orthorhombic InPO₄ in Pnma, mobile electrons
functional: r2SCAN with spin–orbit coupling
Seebeck coefficient S at T = 600 K and doping concentration 1e+18 cm⁻³: -470 μV/K
Seebeck coefficient S at T = 600 K and doping concentration 1e+19 cm⁻³: -275 μV/K
Seebeck coefficient S at T = 600 K and doping concentration 1e+20 cm⁻³: -107 μV/K

SrAl2Ge2O8 in P-3
functional: r²SCAN
electronic dielectric constant: 2.63
ε_ionic: 4.18
n: 1.62
birefringence magnitude: 0.000
R (below Eg): 0.056
clamped-ion polarisability: 16.0 Å³ per formula unit

monoclinic Gd(NO₃)(OH)₂ in P2₁
functional: r2SCAN+rVV10 and HSE06
remark: signs depend on the cell's orientation
piezoelectric charge constant (d14): 0.7 pC/N
piezoelectric charge constant (d16): 0.1 pC/N
piezoelectric charge constant (d21): -0.3 pC/N
piezoelectric charge constant (d22): 1.7 pC/N
piezoelectric charge constant (d23): 1.9 pC/N
piezoelectric charge constant (d25): -3.4 pC/N

apatite-type Ba₅Os₃O₁₅Cl
functional: r2SCAN and HSE06
remark: signs depend on the cell's orientation
piezoelectric charge constant (d15): -9.0 pC/N
piezoelectric charge constant (d31): 1.6 pC/N
piezoelectric charge constant (d33): -4.0 pC/N

RbBiS2 in R-3m, electrons
functional: r2SCAN with spin–orbit coupling
remark: The undoped crystal's own electrons and holes change the coefficient by 10 μV/K or more up to 10¹⁸ per cm³ at 900 K, and the second set's often at heavier doping and lower temperature too. Those values hang on the gap, and on giving electrons and holes the same relaxation time. r2SCAN usually makes a gap too narrow. HSE06 gives these bands a gap of 1.49 eV
Seebeck coefficient S at T = 300 K and doping concentration 1e+18 cm⁻³: -392 μV/K
Seebeck coefficient S at T = 300 K and doping concentration 1e+19 cm⁻³: -205 μV/K
Seebeck coefficient S at T = 300 K and doping concentration 1e+20 cm⁻³: -75 μV/K

rhombohedral ScIn(BO₃)₂ in R3̄
functional: r²SCAN
average ħω_LO: 74 meV

triclinic ordered Hf₀.₈₇₅Ti₀.₁₂₅O₂ in P1̄, hole carriers
functional: r2SCAN with spin–orbit coupling
max. power factor/τ (T = 300 K): 13 ×10¹⁰ W/(m K² s)
max. power factor/τ (T = 600 K): 21 ×10¹⁰ W/(m K² s)
max. power factor/τ (T = 900 K): 24 ×10¹⁰ W/(m K² s)

rhombohedral FeVF₆ in R3̄
functional: r2SCAN+U
averaged Fe self-IFC: 304 N/m
averaged V self-IFC: 389 N/m
averaged F self-IFC: 125 N/m

orthorhombic SrNi₅P₃ in Cmcm
functional: r²SCAN
mean atomic volume: 13 Å³ per atom

Mg3(AsO4)2 in P21/c
functional: r²SCAN
conduction-band Fröhlich electron–phonon coupling constant: 1.93
electron-polaron binding energy Eb: 145 meV
electron effective mass including polaronic renormalisation: 0.67 mₑ
average ħω_LO: 73 meV

orthorhombic BaZnOSe in Cmcm, calculated at 300 K
functional: r²SCAN
phononic part of the thermal conductivity for heat flow along the crystallographic a axis: 2.1 W/m-K
κph ∥ b: 1.5 W/m-K
lattice thermal conductivity along [001]: 2.9 W/m-K

rhombohedral CoGe(BO₃)₂ in R3̄
functional: r2SCAN+U
net spin moment: 0.3 μB/atom

monoclinic Te₂O₅ in P2₁
functional: r²SCAN
highest thickness-shear piezoelectric coupling K²: 17.2 %
largest effective e31 of a substrate-clamped film: 1.10 C m⁻²
maximum energy harvesting figure of merit: 9.3 GPa

normal spinel MgGa₂O₄, mobile electrons
functional: HSE06 with spin–orbit coupling
Seebeck coefficient S at T = 300 K and doping concentration 1e+18 cm⁻³: -343 μV/K
Seebeck coefficient S at T = 300 K and doping concentration 1e+19 cm⁻³: -160 μV/K
Seebeck coefficient S at T = 300 K and doping concentration 1e+20 cm⁻³: -44 μV/K

monoclinic AuAsO₃ in C2/m
functional: r²SCAN
vibrational contribution to the free energy at 50 K: 71 meV/atom
vibrational contribution to the free energy at 100 K: 69 meV/atom
vibrational contribution to the free energy at 200 K: 59 meV/atom
vibrational contribution to the free energy at 298 K: 42 meV/atom
vibrational contribution to the free energy at 600 K: -45 meV/atom
vibrational contribution to the free energy at 1000 K: -215 meV/atom

Zn2NI in Pnma
functional: r²SCAN
εs: 22

orthorhombic SrLaAuTe₂Se in Cmcm
functional: r2SCAN with spin–orbit coupling
remark: The undoped crystal's own electrons and holes change the coefficient by 10 μV/K or more up to 10¹⁸ per cm³ at 900 K, and the second set's often at heavier doping and lower temperature too. Those values hang on the gap, and on giving electrons and holes the same relaxation time. r2SCAN usually makes a gap too narrow. HSE06 gives these bands a gap of 1.34 eV
undoped Seebeck coefficient α at 600 K (scattering rate ∝ DOS): -83 μV/K
undoped Seebeck coefficient α at 900 K (scattering rate ∝ DOS): -99 μV/K

orthorhombic YTeO₃(NO₃) in Cmce, hole carriers
functional: r2SCAN with spin–orbit coupling
Seebeck coefficient S at T = 600 K and doping concentration 1e+18 cm⁻³: 732 μV/K
Seebeck coefficient S at T = 600 K and doping concentration 1e+19 cm⁻³: 534 μV/K
Seebeck coefficient S at T = 600 K and doping concentration 1e+20 cm⁻³: 337 μV/K
Seebeck coefficient S at T = 600 K and doping concentration 1e+21 cm⁻³: 149 μV/K

triclinic FeGe(BO₃)₂ in P1̄, calculated at 600 K
functional: r2SCAN+U
median heat-carrier MFP: 17 nm
median velocity of the phonons responsible for heat conduction: 4.3 km s⁻¹
median relaxation time of heat-carrying phonons: 3.7 ps

cubic MgIn₂S₄ in Fd3̄m, calculated at 600 K
functional: r²SCAN
wavenumber below which vibrational modes carry 50% of the heat current: 33 cm-1
wavenumber below which vibrational modes carry 90% of the heat current: 94 cm-1

BaInP in Pnma
functional: r2SCAN+rVV10
averaged Ba self-IFC: 65 N/m
averaged In self-IFC: 98 N/m
averaged P self-IFC: 87 N/m

orthorhombic Ba₂HoInSe₅ in Cmc2₁
functional: r2SCAN+rVV10 and r2SCAN
strongest infrared line wavenumber: 143 cm-1
IR intensity of the most intense mode: 254 km/mol
total infrared absorption intensity: 1795 km/mol
maximum polar-mode LO frequency ωLO: 251 cm-1

AsSBr in P21/c, at 300 K
functional: r2SCAN+rVV10
cutoff frequency for 50% of the phonon heat transport in 100 nm grains: 37 cm-1
cutoff frequency for 90% of the phonon heat transport in 100 nm grains: 137 cm-1

ilmenite-type KSbO₃, calculated at 300 K
functional: r²SCAN
median heat-carrier speed in the most thermally conductive direction: 2.6 km s⁻¹
median relaxation time of heat-carrying phonons along the highest-κ direction: 11 ps

orthorhombic Ba₄TeSe₂S in Imma
functional: r2SCAN and r2SCAN+rVV10
maximum polar-mode LO frequency ωLO: 197 cm-1

tetragonal ZnSnP₂ in P4̄m2
functional: r2SCAN with spin–orbit coupling
remark: The undoped crystal's own electrons and holes change the coefficient by 10 μV/K or more up to 10¹⁸ per cm³ at 900 K, and the second set's often at heavier doping and lower temperature too. Those values hang on the gap, and on giving electrons and holes the same relaxation time. r2SCAN usually makes a gap too narrow. HSE06 gives these bands a gap of 1.27 eV
ni(600 K): 8.3e+15 cm^-3
ni(900 K): 2.8e+17 cm^-3

ε-VO(PO4) in Cc, at 300 K
functional: r²SCAN
median group velocity of heat-carrying phonons along the direction of lowest thermal conductivity: 2.0 km s⁻¹
median lifetime of heat-carrying phonons along the direction of lowest thermal conductivity: 4.4 ps

trigonal AlSnSbO₆ in P3̄1c
functional: r²SCAN
remark: without LO-TO splitting
maximum zone-center phonon frequency (no LO-TO splitting): 776 cm-1

tetragonal Cd₂OSe in I4̄2d, mobile electrons
functional: r2SCAN with spin–orbit coupling
remark: The undoped crystal's own electrons and holes change the coefficient by 10 μV/K or more up to 10¹⁸ per cm³ at 600 K and up to 10¹⁹ at 900 K, and the second set's often at heavier doping and lower temperature too. Those values hang on the gap, and on giving electrons and holes the same relaxation time. r2SCAN usually makes a gap too narrow. HSE06 gives these bands a gap of 0.81 eV
max. power factor/τ (T = 300 K): 0.95 ×10¹⁰ W/(m K² s)
max. power factor/τ (T = 600 K): 2.7 ×10¹⁰ W/(m K² s)
max. power factor/τ (T = 900 K): 5.1 ×10¹⁰ W/(m K² s)

triclinic Ca₄Al₂(CO₃)(OH)₁₂·5H₂O in P1
functional: r2SCAN and r2SCAN+rVV10
maximum polar-mode LO frequency ωLO: 3837 cm-1

trigonal Li₂CeP₂ in P3̄m1
functional: r²SCAN
electronic dielectric constant: 12.2
ε_ionic: 10.1
n: 3.50
birefringence magnitude: 0.792
R (below Eg): 0.308
clamped-ion polarisability: 18.7 Å³ per formula unit

tetragonal PrCo₂Ge₂ in I4/mmm
functional: r²SCAN
frequency-pressure slope of the highest phonon mode: 3.9 cm-1/GPa
−d ln ω_max/d ln V: 1.57
lowest mode gamma of vibrations at 50 cm-1 or higher: 1.3
K0: 110 GPa